Computed values

We ran CCSD(T) with measured sublimation enthalpies on the reaction of RhH(CO)4(g) with 2 H2O2(g) to give Rh(s), 4 CO2(g) and 5/2 H2(g) and found that its reaction enthalpy at 298 K is -7.69 eV.
We ran r²SCAN+rVV10 on the reaction Cl(g) → Cl(surface) on initially bare β-Si3N4(10-10), after adsorbing 13.6 Cl per nm² (1.32 nm² cell) (remark: not checked against measurements; a rebuilt layer, which a real surface needn't reach) and found that its mean reaction energy (from zero up to this coverage) is -2.29 eV.
We ran PBEsol on polar orthorhombic (Pca21) HfO2 with Sm on 12.5% of the cation sites and compensating vacancies on 3.12% of the O sites (stress-free, one quasi-random Hf28Sm4O62 cell) (remark: not checked against measurements) and found that its mean optical permittivity is 5.02.
We ran B2GP-PLYP-D3(BJ)//ωB97X-D3(BJ) on cleavage of the Ru(OH)–O bond in gas-phase RuO(OH) (remark: not checked against measurements; a ground state's spin is unsure) and found that its bond dissociation energy at 0 K is 5.54 eV.
When the band of the bend of OH bonded to two Al (mixed with the rock of CH3 bonded to Si; the lower in wavenumber of 2 such; 2 modes per cell) at the reacting site after the step O-H* + SiMe2(NMe2)2 → O-SiMe2(NMe2)* + HNMe2 on hydroxylated α-Al2O3(0001) with a bridging OH density of 15.3 nm⁻² (1.4 nm² supercell) is calculated with r²SCAN+rVV10 (remark: such values missed their lab check in r2SCAN+rVV10; the product may have lower forms; less sure, as it couples to atoms that were held), the harmonic wavenumber (intensity-weighted mean) is 851 cm-1 and the harmonic wavenumber with D in place of H is 674 cm-1.
We ran RPBE ΔSCF on r²SCAN+rVV10 geometries on a surface Ni atom (bonded to 6 Al and 3 Ni, and to C of the adsorbate; level with the adsorbate-free surface's top heavy atom; one of 2 alike) beside intact adsorbed CF on clean NiAl(110) surface (θ = 1.08 nm⁻²) (remark: its lab check passed, but had no case like this; at best metastable, as a reacted form is lower) and found that its core-level Ni 2p3/2 binding energy (from the Fermi level, calibrated to one measured line) is 852.84 eV and its core-level Ni 2p3/2 binding-energy shift (relative to the substrate's own line) is -0.03 eV.
We ran scalar-relativistic r²SCAN on a neutral Na atom interacting with a neutral Co atom in vacuum (spin treatment: unrestricted, state: lowest found) (remark: spin-contaminated, so the true ground state's may differ) and found that its net number of unpaired spins (0.3 Å apart) is 0.00.
We ran r²SCAN+rVV10//rev-vdW-DF2 on the reaction MoH2(EtCp)2* + H* → MoH2(EtCp)* + EtCpH* on Mo(110) (EtCpH: 1-ethylcyclopentadiene) (remark: the same calculation in rev-vdW-DF2 missed its lab check; a much lower path may exist; only an estimate, as no saddle converged) and found that its activation barrier from the separately adsorbed reactants is 2.61 eV.
We ran rev-vdW-DF2 on the reaction Ru(C2H5)Cp(CO)2* → Ru(cyclo[CCHCHCHCH])(C2H5)(CO)2* + H* on Ru(0001) precovered with 1.9 (Cp) per nm² (1.59 nm² surface supercell) (remark: this method missed its lab check on clean surfaces' barriers) and found that its activation barrier from the adsorbed reactant is 0.23 eV, its energy of the transition state relative to the gas-phase reactant is -2.57 eV and its energy of the transition state less that on the clean surface, both relative to the gas is 0.05 eV.
We ran r2SCAN on S at the Σ7 (321)[-111] symmetric tilt grain boundary in fcc Cu (substituting for Cu 0.7 Å from the boundary plane, one solute atom per 0.96 nm²) (remark: this method missed its lab check) and found that its segregation energy from a substitutional site in bulk Cu (negative if bound) is -0.85 eV.
When O on N's site in a stack of amorphous ZrO2 between TiN(001) electrodes (within the electrode, d = 4.2 Å from interface 1, site with 6 Ti bonds, 8.6×10¹³ cm^-2) is calculated with HSE06 (remark: one site in one model; the oxide holds a little charge at the Fermi level; only its sign was checked against measurements), the shift of the electron barrier (positive if the effective work function rises) is -0.04 eV.
We ran r²SCAN ΔSCF on r²SCAN+rVV10 geometries on a C atom (in C14H17Ru; bonded to 2 H and C, and to Ir of the surface) of the adsorbed product of the step Ru(EtCp)2 → C14H17Ru* + H* (Ru(EtCp)2 dissociates at a C-H bond of an ethyl's CH3) on (2×2)-O_fcc/Ir(111) at θ_O = 0.25 (θ = 0.98 nm⁻²) (remark: its lab check passed, but had no case like this; the product may have lower forms) and found that its core-level C 1s binding energy (from the Fermi level, calibrated to one measured line) is 282.73 eV.
We ran r²SCAN+rVV10 on a 2-atom Cu cluster on Si0.5Ge0.5(100)-(2×1), with one H on each dimer atom (lowest form found, unreacted with the surface) (remark: this method missed its lab check; rests on an intact structure that is metastable against reacting with the surface) and found that its energy per atom relative to the bulk metal is 1.60 eV and its binding energy per atom against free atoms (positive if bound) is 2.54 eV.
When the removal of CO from gaseous GeH2(CO) to leave GeH2 is calculated with r²SCAN-D4//ωB97X-D3(BJ) (remark: not checked against measurements), the bond dissociation energy at 0 K is 1.05 eV.
When the gas-phase dissociation SiCl3(OPh) → SiCl3 + OPh is calculated with PBE0-D3(BJ)//ωB97X-D3(BJ) (remark: not checked against measurements), the bond dissociation energy at 0 K is 3.95 eV.
When non-polar orthorhombic (Pbcn) HfO2 with uncompensated vacancies on 3.12% of the O sites (in its most stable orientation for a coherent match to the (001) plane of the polar polymorph under 0% biaxial strain, Hf32O62 supercell) is calculated with r2SCAN (remark: not checked against measurements), the energy relative to the polar Pca21 film is 68.8 meV per formula unit.
We ran HSE06 on cation-deficient wurtzite Zn0.67Mg0.33O with 4.17% of cation sites vacant to compensate La on 8.33% of cation sites (zero pressure, one Zn26Mg16La4O48 SQS) (remark: the same calculation in r2SCAN+rVV10 missed its lab check) and found that its optical permittivity perpendicular to c is 3.37 and its optical permittivity along c is 3.43.
When an H atom (of a hydroxyl; nearest O at 0.987 and 1.78 Å; its O has In at 2.13 Å (which has 5 O), In at 2.19 Å (6 O)) at interstitial H (charge +1; as a hydroxyl; nearest metals In at 2.6 Å, In at 2.6 Å, In at 2.9 Å, Ga at 3.1 Å and In at 3.1 Å) in amorphous InGaZnO4 of low density (5.24 g/cm³) is calculated with HSE06 on r²SCAN geometries (remark: such values missed their lab check, which had only other elements; a learned potential made the glass), the quadrupole coupling C_Q of ²H is 0.226 MHz and the field-gradient asymmetry η is 0.12.
We ran r2SCAN on crystalline InGaZnO4 (R3m) at a substitutional Ca doping level of 3.1×10²¹/cm³ (Zn-site fraction 25%) (non-SOC calculation, crystal with distinct Ga and Zn layers, ordered array of charge-neutral dopants, undoped lattice constants from r2SCAN) (remark: not checked against measurements) and found that its number of free carriers per dopant in the host's bands is 0.00.
When the gas-phase reaction [La(OtBu)3]2 → 2 La(OtBu)3 is calculated with ωB97M-V//PBE0-D3(BJ) (remark: not checked against measurements), the dissociation enthalpy at 298 K is 245.3 kJ/mol, the Gibbs energy of reaction at 298 K and 1 bar is 186 kJ/mol, the Gibbs energy of reaction at 500 K and 1 bar is 142 kJ/mol and the Gibbs energy of reaction at 700 K and 1 bar is 98 kJ/mol.
When the etch step (*Si)(*SiH)2SiH + MeOH(g) → (*Si)(*SiH)2Si(OCH3) + H2(g) (MeOH replacing H) on Si(110):H (1 H per top Si) (1.25 nm² supercell) is calculated with r²SCAN+rVV10, the Si-O distance at the transition state (a bond that the reaction forms) is 1.88 Å, the H-H distance at the transition state (a bond that the reaction forms) is 1.11 Å, the O-H distance at the transition state (a bond that the reaction breaks) is 1.14 Å, the Si-H distance at the transition state (a bond that the reaction breaks) is 1.76 Å and the lower bound on the transition state's imaginary frequency is 1155 cm-1.
When the reaction Ni(CH2CHCH2)(Cp)* → Ni(CH2CHCH)(Cp)* + H* on Si-terminated NiSi2(111) is calculated with harmonic transition-state theory on optB88-vdW//rev-vdW-DF2 (remark: the same calculation in rev-vdW-DF2 missed its lab check on barriers), the log10 of the forward rate constant in s⁻¹ (200 °C) is -0.1, the log10 of the forward rate constant in s⁻¹ (300 °C) is 2.1, the log10 of the forward rate constant in s⁻¹ (400 °C) is 3.8, the log10 of the backward rate constant in s⁻¹ (300 °C, per site at unit coverages) is -2.2 and the log10 of the reaction probability per collision from the gas (300 °C) is -0.6.
We ran r²SCAN+rVV10 on the reaction OH* → O* + H* (decomposition of an adsorbed fragment; the group's H moves to a surface N atom that is three or more bonds from its site, and its O atom bonds to a surface Al atom that is two bonds from its site) at two bonded surface atoms (Al-OH and N-H) on otherwise clean AlN(11-20) (1.07 nm² surface cell) and found that its zero-point correction to the activation barrier is -0.10 eV and its zero-point correction to the reaction energy is 0.01 eV.
When hexagonal Sc2Al in P63/mmc is calculated with rev-vdW-DF2, the shortest Al-Sc distance is 2.812 Å and the shortest Sc-Sc distance is 3.061 Å.